Simulation summary

Within GGA-PBEsol, the band of the bend of CH bonded to two C and Hf (mixed with the C-C stretch of CH bonded to two C and Hf; the 3rd highest in wavenumber of 5 such; 2 modes per cell) at the reacting site after the step N-H* + HfCp(NMe2)3 → N-Hf(C5H5)(NMe2)2* + HNMe2 on β-Si₃N₄(0001) with NH₂ and NH coverages of 6.0 and 6.0 nm⁻² (in-plane cell area of 1.5 nm²) (remark: not checked against measurements; the product may have lower forms) is found to have an IR band intensity per simulation cell (electric field along the surface normal) of 12 km/mol. Within HSE06 on r²SCAN geometries, an O atom (bonded to 2 In and 1 Ga at 1.86 to 2.15 Å) in indium gallium oxide (amorphous, 3 In per 1 Ga) (non-defective cell, melt-quench realization 4) (remark: such values missed their lab check; a learned potential made the glass) is found to have a ¹⁷O QCC (C_Q) of 5.44 MHz. fragmentation of a free LuS molecule into Lu⁺ + S⁻ by inelastic electron scattering was studied in CCSD(T)//ωB97X-D3(BJ) (remark: not checked against measurements), where its thermochemical reaction threshold ΔE(0 K) equals 8.22 eV. Within r²SCAN+rVV10, SiI₄ on clean anatase TiO₂(101) (molecularly adsorbed at 0.86 per nm²) (remark: not checked against measurements; at best metastable, as a reacted form is lower in r2SCAN+rVV10) is found to have an adsorbate binding energy Eb (more negative = stronger binding) of -1.13 eV. wurtzite Al₀.₇₅₀In₀.₂₅₀N, 180° domain wall, (112̄0) wall plane ((11-20) armchair IDB, one 240-site random-alloy cell) was studied in HSE06 on r²SCAN+rVV10 geometries (remark: not checked against measurements), where its domain wall energy equals 292 mJ/m² and its average activation energy per unit wall area for moving a flat domain wall by one step equals 289 mJ/m². Within HSE, the point defect Hᵢ in α-quartz silica (global-minimum configuration found for each charge state) (remark: not checked against measurements) is found to have a variation in defect formation energy with Fermi level at the top of the valence band, charge state +1, isotropic volume change of -1.5% of -5 meV, a variation in defect formation energy with Fermi level at the top of the valence band, charge state +1, isotropic volume change of +1.5% of 9 meV, a ΔE_form (-2% biaxial strain, (001) plane, q = +1, EF at VBM) of -25 meV, a ΔE_form (+2% biaxial strain, (001) plane, q = +1, EF at VBM) of 40 meV, a formation energy at -1% strain under [100] uniaxial stress relative to the unstrained crystal, charge state +1, energetically most favourable orientation, Fermi level at the valence band maximum of -11 meV and a formation energy at +1% strain under [100] uniaxial stress relative to the unstrained crystal, charge state +1, energetically most favourable orientation, Fermi level at the valence band maximum of 11 meV. CH3CHCH2 adsorbed on Si-terminated tetragonal WSi2(112) was studied in r²SCAN+rVV10//rev-vdW-DF2 (remark: the same calculation in rev-vdW-DF2 missed its lab check), where its adsorption energy ΔE_ads (exothermic negative) equals -1.54 eV and its formation energy referenced to gas-phase CH₄ and H₂ equals 1.63 eV. the gas-phase dissociation Ta(iPr)Cl4 → TaCl4 + iPr was studied in ωB97M-V//ωB97X-D3(BJ) (remark: not checked against measurements), where its bond dissociation energy at 0 K equals 2.01 eV. The reaction AsH3(g) → AsH2* + H* (dissociative adsorption; AsH2 goes to the Si adatom and H to the Si rest atom) at an adatom and the nearest rest atom (bare Si and bare Si) on 2×2 adatom structure of clean Si(111) (A = 1.54 nm² per surface cell) was studied in transition-state theory on r²SCAN+rVV10 (remark: this method missed its lab check on barriers), where its log10 of the rate in s⁻¹ per unoccupied site for gas-phase reactant at 1 Torr crossing the barrier at 400 °C equals 3.5, its log10 of the rate in s⁻¹ per unoccupied site for gas-phase reactant at 1 Torr crossing the barrier at 600 °C equals 3.2, its log10 of the rate in s⁻¹ per unoccupied site for gas-phase reactant at 1 Torr crossing the barrier at 800 °C equals 3.1 and its log10 of the rate in s⁻¹ per unoccupied site for gas-phase reactant at 1 Torr crossing the barrier at 1000 °C equals 3.0. Within ωB97M-V/SMD//B3LYP-D4, the Sn–N bond-breaking step in wet etching of surface-oxidized tin nitride by aqueous HF with H₃O⁺ (Sn(OH)₃-NHSn(OH)₃ cluster) (via initial addition of the incoming ligand to the metal, 1 M etchant as a preformed complex, 3 added explicit waters) (remark: this method missed its lab check; the metal has fewer neighbors than in many solids, so may react far more easily than its film; the metal may hold too few waters; ωB97M-V's barriers on metals are below measured ones; forms with a further bridge, which can be much lower, were left out) is found to have a gas-phase electronic energy term in the Gibbs free energy barrier ΔG‡ at 25 °C of 94.4 kJ/mol, a continuum solvation term of the activation Gibbs energy ΔG‡ at 25 °C of -11.4 kJ/mol, a ZPE correction to the activation free energy at 25 °C of -2.2 kJ/mol, a thermal enthalpy term in the activation free energy at 25 °C of -1.4 kJ/mol and an activation entropy term −TΔS‡ at 25 °C of 1.9 kJ/mol. Within LAK on r²SCAN geometries, Si (Fd-3m) with As on 0.463% of the Si sites (2.3×10²⁰ cm⁻³) (periodic array of neutral dopants, at the undoped r2SCAN lattice, no spin-orbit coupling) (remark: the same calculation in HSE06 missed its lab check) is found to have a theoretical ΔEg (undoped host, same electron density, jellium background) of -0.001 eV, a Drude effective mass of the pure host with as many conduction electrons on a homogeneous positive background of 0.317 m_e and an unscreened ωp of the jellium-compensated pristine host at equal electron concentration of 0.999 eV. One Xe atom in sp²-bonded a-BN (energetically preferred site in one glass model, centered 2.82 Å from the nearest atom of the unperturbed network, closest approach Xe–N at 3.09 Å) was studied in r²SCAN+rVV10 (remark: not checked against measurements; the glass is a bond-switching model), where its solution energy (relative to the free gas, negative if bound) equals 0.36 eV and its ZPE correction to the solution energy equals 0.02 eV.